Computed values

Ba-Sr-Cu-Zn compound BaSrCuZn (R3m) by PBEsol → bulk modulus 19 GPa
PbCd3Se2Te2 (Amm2) by PET-MAD-S 1.6 (machine-learned potential) → bulk modulus 35 GPa